Calculated properties

Task: estimate the RPA@r2SCAN result for BeHF [I2<sub>1</sub>2<sub>1</sub>2<sub>1</sub>].
Answer: energy of mixing from BeH2 and BeF2 in the I-42d structure 53.13 meV/atom

Task: estimate the RPA@r2SCAN result for Be<sub>2</sub>HF<sub>3</sub> [C2].
Answer: energy of mixing from BeH2 and BeF2 in the I-42d structure 29.20 meV/atom